Simulation summary

[LDA] WS₂, neutral S_W center in a sheet, 36-atom cell: out-of-plane distance between the outermost atoms = 3.142 angstrom, mean outward NN displacement Δr around the defect = 0.043 angstrom, largest host-atom relaxation distance = 0.093 angstrom
[r²SCAN] LaScSi₂O₇ in No. 5, neutral v_Si center, 33-atom cell: calculated widest band gap in the vicinity of the Fermi level = 2.906 eV, calculated energy gap between occupied and unoccupied states = 1.150 eV
[PBEsol] Ti₃In, (0001) surface slab, about 7 Å thick, with Hf for the outermost In: calculated bandgap energy = 0.0 eV
[PET-OMat-S (machine-learned potential)] La2SbBi in R-3m, (11-20) surface, 6.9 Å film: surface formation energy = 0.9 J m-2
[PBEsol] (11-20)-oriented CdHgSe₂ surface in No. 156, 6.5 Å film: surface formation energy = 0.2 J m-2
[LDA] MgZnO₂ in No. 166, neutral v_Mg center, under -1.5% of biaxial strain in the (0001) plane ({111} on the underlying cubic axes), 28-atom cell, from the pure elements (remark: doubtful: it includes the strain energy of another functional's geometry): formation energy = 7.0 eV
[PBE] WNbO₄ in No. 113: calculated bandgap energy = 0.0 eV
[Stillinger-Weber (force field)] (110)-oriented zinc-blende ZnTe surface, 6.4 Å film: surface formation energy = 0.7 J m-2; vs experiment: surface energy = 0.56 J/m² ((110) face, fracture energy, fracture experiments)
[MACE-MPA-0 (machine-learned potential)] MnZnSe₂ in No. 164: C44 = 10.64 GPa, Voigt-Reuss-Hill Poisson ratio ν_VRH = 0.393, longitudinal sound speed in the polycrystalline material = 3.849 km s⁻¹, transverse wave speed c_T in a polycrystalline solid = 1.617 km s⁻¹, Debye temperature from elastic constants = 201.0 K
[PBEsol] (10-10)-oriented delafossite CuInO₂ surface, 5.7 Å film: surface formation energy = 1.3 J m-2
[PBE+D3(BJ)] ZnPS₃ in No. 12, two-dimensional structure, 1 layer: VBM depth below vacuum = 6.0 eV
[MACE-MPA-0 (machine-learned potential)] PtNi₃Ge₂Si₂ in No. 6, neutral Ptᵢ center, 32-atom cell, from the pure elements: formation energy = 0.5 eV